## tetragonal CuZn₂GaSe₄ (No. 82)
DFT-r2SCAN results
energy of formation: -0.71 eV per atom

## orthorhombic Ir₃Zn₅ (No. 65)
DFT-r2SCAN results
energy of formation: -0.23 eV per atom